HSE06 ΔSCF on r2SCAN+rVV10 geometries run on hydroxylated α-cristobalite SiO₂(101) (single silanols, 4.9 OH/nm²), C atom (in C8H23N4Ta; bonded to 2 H and N) of the adsorbed product of the step O-Ta(NMe2)4* + H → O-Ta(NMe2)3(NMeCH2)* + H2 (earlier: Ta(NMe2)5 binds at O-H and loses NMe2 as HNMe2), adsorbed at a surface density of 0.61 × 10¹⁴ per cm² (remark: not checked against measurements; the product may have lower forms) finished: C 1s core-level shift referenced to C with 3 H neighbours and one N neighbour in Ta(NMe2)5 vapour = -0.80 eV
PBEsol ΔSCF on r2SCAN+rVV10 geometries run on β-Si₃N₄ (0001) with surface densities of 6.0 nm⁻² for NH₂ and 6.0 nm⁻² for NH, C atom (in a molecule with no bond to the surface; bonded to H, 2 C and Hf; one of 5 alike) of intact adsorbed HfCp(NMe2)3, adsorbed at a surface density of 0.67 × 10¹⁴ per cm² (remark: not checked against measurements) finished: C 1s binding energy shift relative to C bonded to H, 2 C and Hf in gas-phase HfCp(NMe2)3 = -0.80 eV
r2SCAN ΔSCF on r2SCAN+rVV10 geometries run on bare TiO₂ anatase (101) surface, C atom (bonded to 2 H, C and Al; one of 2 alike) of intact adsorbed AlEt3, adsorbed at a surface density of 0.86 × 10¹⁴ per cm² (remark: not checked against measurements; at best metastable, as a reacted form is lower) finished: C 1s core-level shift vs. C bonded to 2 H, C and Al in gas-phase Al(C2H5)3 = -1.24 eV, C 1s initial-state shift vs. C bonded to 2 H, C and Al in gas-phase AlEt3 = -0.09 eV, carbon 1s core-level shift, final-state component, relative to C bonded to 2 H, C and Al in gaseous triethylaluminum (TEAl) = -1.15 eV
PBEsol ΔSCF on r2SCAN+rVV10 geometries run on bare amorphous HfO2, C atom (in C2H5O; bonded to 2 H, O and C) of reacted EtOH (split into C2H5O (on Hf) and H (on O)), coverage 0.84 per nm² (remark: not checked against measurements; one small patch, and a learned potential made the glass; other products may be lower) finished: C 1s binding energy shift relative to gas-phase C2H5OH (C bonded to 2 H, O and C) = -0.74 eV
PBEsol ΔSCF on r2SCAN+rVV10 geometries run on Si(100)-(2×1), with one OH and one H on each dimer, and every OH on the same side of the row, C atom (in C11H24N3Zr; bonded to 3 H and N; C-N 1.45 Å; one of 2 alike) of reacted ZrCp(NMe2)3 (turned into C11H24N3Zr (with H from the slab, on O)), coverage 0.85 per nm² (remark: not checked against measurements; the surface is metastable, as it has a lower form; other products may be lower) finished: shift in C 1s binding energy from that of C bonded to 3 H and N in tris(dimethylamido)cyclopentadienylzirconium vapour = -1.54 eV
r2SCAN ΔSCF on r2SCAN+rVV10 geometries run on Mo(110)-(2×1) with 0.5 ML of O in threefold hollow sites, C atom (in C12H10Co2O6; bonded to O and Co; one of 5 alike) of reacted dicobalt hexacarbonyl tert-butylacetylene (rearranged), adsorbed at a surface density of 0.55 × 10¹⁴ per cm² (remark: not checked against measurements; other products may be lower) finished: core-level C 1s binding-energy shift (relative to C bonded to O and Co in gaseous CCTBA, a mean over 6 such atoms, after adding the adsorbate-free surface's work function) = -1.43 eV, initial-state part of the C 1s shift (relative to C bonded to O and Co in gaseous CCTBA, a mean over 6 such atoms, after adding the adsorbate-free surface's work function) = 0.66 eV, final-state (screening) part of the C 1s shift (relative to C bonded to O and Co in gaseous CCTBA, a mean over 6 such atoms, after adding the adsorbate-free surface's work function) = -2.09 eV
HSE06 ΔSCF run on SiO₂/4H-SiC(11̄00) interface, added C atom (bonded to 3 C at 1.48 to 1.56 Å; 1.0 Å into the 4H-SiC from the interface) at interstitial C (charge -1; spin moment 1 μB; 0.9 Å into the 4H-SiC from the interface) in a stack (remark: atoms' shifts narrowly missed their lab check; one small model of the interface; the mean of any spin-split line; includes a wider rearrangement of the stack; atoms move off their sites; includes a move of the unpaired electrons, which photoemission may not show) finished: C 1s BE shift (reference: mean peak position inside defect-free 4H-SiC) = 0.66 eV
RPBE ΔSCF on r2SCAN+rVV10 geometries run on clean Ru(0001), C atom (bonded to H, 2 C and Ru; one of 5 alike) of intact adsorbed (benzene)(1,3-cyclohexadiene)ruthenium, adsorbed at a surface density of 0.99 × 10¹⁴ per cm² (remark: not checked against measurements; partly dissociated, with a bond stretched by over 18%) finished: core-level C 1s binding-energy shift (relative to C bonded to H, 2 C and Ru in gaseous Ru(C6H6)(chd), a weighted mean over 10 such atoms, after adding the adsorbate-free surface's work function) = -0.95 eV
HSE06 ΔSCF on r2SCAN geometries run on cubic diamond (carbon), Sc_C defect, charge -1, atom: C with 3 C at 1.48 Å and 1 Sc at 1.91 Å, 1.9 Å from the defect (remark: such values missed their lab check; one k-point can split like atoms by about 0.3 eV) finished: ΔBE(C 1s) vs. defect-free bulk = -3.71 eV
HSE06 ΔSCF on r2SCAN geometries run on 4H-silicon carbide (P6₃mc), O_C–Ge_Si center, 4H polytype, charge +2, on the C site with 4 Si at 1.88 to 1.90 Å and the Si site with 4 C at 1.89 to 1.90 Å, atom: C with 3 Si at 1.88 to 1.92 Å and 1 Ge at 1.90 Å, 1.9 Å from the defect (remark: such values missed their lab check) finished: C 1s core-level shift relative to the same site in the perfect crystal = 1.14 eV, C 1s core-level shift with respect to the site-averaged pristine bulk value = 1.17 eV
RPBE ΔSCF on r2SCAN+rVV10 geometries run on bare θ-TaN(0001), ending in Ta, C atom (in C4H12NSi; bonded to 3 H and N; one of 2 alike) of reacted SiMe3(NMe2) (split into C4H12NSi (on Ta), CH2 (on Ta) and H (on Ta)), coverage 1.12 per nm² (remark: not checked against measurements; the surface is metastable, as it has a lower form; other products may be lower) finished: core-level C 1s binding-energy shift (relative to C bonded to 3 H and N in gaseous SiMe3(NMe2), after adding the adsorbate-free surface's work function) = -0.56 eV
PBEsol ΔSCF on r2SCAN+rVV10 geometries run on clean m-ZrO₂(1̄11), C atom (in C3H10NSi; bonded to 3 H and Si; one of 3 alike) of reacted SiMe3(NHSiMe3) (split into C3H9Si (on O) and C3H10NSi (on Zr)), adsorbed at a surface density of 0.75 × 10¹⁴ per cm² (remark: not checked against measurements; other products may be lower) finished: core-level C 1s binding-energy shift (relative to C bonded to 3 H and Si in gaseous SiMe3(NHSiMe3)) = -0.49 eV
PBEsol ΔSCF on r2SCAN+rVV10 geometries run on α-Al₂O₃ (0001) (hydroxylated, bridging OH: 15.3 nm⁻²), C atom (in a molecule with no bond to the surface; bonded to 3 H and Si; one of 6 alike) of intact adsorbed SiMe3(NHSiMe3), adsorbed at a surface density of 0.73 × 10¹⁴ per cm² (remark: not checked against measurements) finished: core-level C 1s binding-energy shift (relative to C bonded to 3 H and Si in gaseous SiMe3(NHSiMe3)) = -1.16 eV
r2SCAN ΔSCF on r2SCAN+rVV10 geometries run on clean GaN(101̄0) surface, C atom (in CH3; bonded to 3 H, and to Ga of the surface) of reacted SiHMe3 (split into C2H7Si (on N) and CH3 (on Ga)), adsorbed at a surface density of 1.01 × 10¹⁴ per cm² (remark: not checked against measurements; other products may be lower) finished: core-level C 1s binding-energy shift (relative to C bonded to 3 H and Si in gaseous SiHMe3) = -1.39 eV, initial-state part of the C 1s shift (relative to C bonded to 3 H and Si in gaseous SiHMe3) = 0.39 eV, final-state (screening) part of the C 1s shift (relative to C bonded to 3 H and Si in gaseous SiHMe3) = -1.78 eV
HSE06 ΔSCF on r2SCAN+rVV10 geometries run on clean AlN(101̄0) surface, C atom (in C9H24HfN3; bonded to 3 H and N; C-N 1.47 Å) of reacted Hf(NEtMe)4 (split into C9H24HfN3 (on Al and N) and C3H8N (on Al)), adsorbed at a surface density of 0.59 × 10¹⁴ per cm² (remark: not checked against measurements; other products may be lower) finished: core-level C 1s binding-energy shift relative to C bonded to 3 H and N in gaseous Hf(NEtMe)4, a mean over 4 such atoms = -0.59 eV
PBEsol ΔSCF on r2SCAN+rVV10 geometries run on NiSi(010) (clean surface, Pnma indexing, b = shortest axis), C atom (bonded to 3 H and C; one of 2 alike) of intact adsorbed ZnEt2, adsorbed at a surface density of 0.44 × 10¹⁴ per cm² (remark: not checked against measurements; the thin slab distorts; the surface is metastable, as it has a lower form; at best metastable, as a reacted form is lower) finished: ΔBE (C 1s, adsorbate-free surface WF added) vs. C bonded to 3 H and C in DEZn gas = -1.60 eV
RPBE ΔSCF on r2SCAN+rVV10 geometries run on bare Ir(111), C atom (in C14H17Ru; bonded to C and Ru, and to 3 Ir of the surface) of reacted Ru(EtCp)2 (split into C14H17Ru (on Ir) and H (on Ir)), coverage 0.98 per nm² (remark: not checked against measurements; other products may be lower) finished: core-level C 1s binding-energy shift (relative to C bonded to H, 2 C and Ru in gaseous Ru(EtCp)2, the higher in binding energy of 2 such, after adding the adsorbate-free surface's work function) = -0.21 eV
PBEsol ΔSCF on r2SCAN+rVV10 geometries run on clean Cu(110), C atom (in CO; bonded to O, and to Cu of the surface) of the adsorbed product of the step CoCp(CO)2 → Co(C5H5)(CO)* + CO*, adsorbed at a surface density of 0.93 × 10¹⁴ per cm² (remark: not checked against measurements; the product may have lower forms) finished: C 1s CLS (ref. C bonded to O and Co in gaseous Co(C5H5)(CO)2, work function of the adsorbate-free surface added) = -2.13 eV
RPBE ΔSCF on r2SCAN+rVV10 geometries run on clean Co(0001), C atom (in CH3Al; bonded to 3 H and Al) of reacted AlHMe2 (split into CH3Al (on Co), H (on Co) and CH3 (on Co)), adsorbed at a surface density of 1.19 × 10¹⁴ per cm² (remark: not checked against measurements; other products may be lower; the hole is probably overscreened in this small cell) finished: core-level C 1s binding-energy shift (relative to C bonded to 3 H and Al in gaseous AlHMe2, after adding the adsorbate-free surface's work function) = -1.12 eV
PBEsol ΔSCF on r2SCAN+rVV10 geometries run on bare W(110), C atom (bonded to 3 H and Si; one of 3 alike) of intact adsorbed SiMe3(NMe2), coverage 0.88 per nm² (remark: not checked against measurements; the hole is probably overscreened in this small cell; a charge-transfer final state, so the main line may lie higher) finished: core-level C 1s binding-energy shift (relative to C bonded to 3 H and Si in gaseous SiMe3(NMe2), after adding the adsorbate-free surface's work function) = 0.29 eV
PBEsol ΔSCF on r2SCAN+rVV10 geometries run on hydroxylated wurtzite ZnO(101̄0) bearing terminal OH, bridging OH and H₂O at 3.0, 3.0 and 3.0 per nm² respectively, C atom (in C5HF6O2; bonded to O and 2 C; one of 2 alike) of reacted hexafluoroacetylacetone (enol) (split into C5HF6O2 (on Zn) and H (on O)), adsorbed at a surface density of 0.75 × 10¹⁴ per cm² (remark: not checked against measurements; other products may be lower; less sure, as electrons probably drifted into a level that the hole pulls down) finished: core-level C 1s binding-energy shift (relative to C bonded to O and 2 C in gaseous Hhfac, a mean over 2 such atoms) = -2.33 eV